Calculated properties

r2SCAN with semicore states run on amorphous ternary oxide containing indium and gallium in a mole ratio of 1 to 2, O atom (bonded to 2 In and 1 Ga at 1.83 to 2.15 Å), no defects, quench #5 (remark: such values missed their lab check; a learned potential made the glass) finished: ¹⁷O quadrupolar coupling constant C_Q = 4.67 MHz
HSE06 on r2SCAN geometries run on amorphous Ga-Zn oxide (Ga:Zn = 2:1), O atom (bonded to 3 Ga and 1 Zn; 2.90 Å from the defect) at an O vacancy holding two H (charge +2; as one H on metal and a hydroxyl; the missing O was bonded to 2 Ga and 1 Zn; nearest metals Ga at 1.7 Å, Zn at 2.0 Å, Ga at 2.5 Å, Zn at 2.9 Å and Ga at 3.1 Å) (remark: such values missed their lab check; a learned potential made the glass; includes a lasting rearrangement of the glass) finished: ¹⁷O quadrupolar coupling constant C_Q = -3.76 MHz
r2SCAN meta-GGA run on amorphous In-Ga oxide (In:Ga = 1:5), O atom (bonded to 3 Ga; 4.00 Å from the defect) at an O vacancy holding one H (charge +1; as H on metal; the missing O was bonded to 4 Ga; nearest metals Ga at 1.9 Å, Ga at 2.2 Å, Ga at 2.3 Å, Ga at 2.5 Å and Ga at 3.3 Å) (remark: such values missed their lab check; a learned potential made the glass) finished: ¹⁷O quadrupolar coupling constant C_Q = 2.76 MHz, electric field gradient asymmetry parameter = 0.60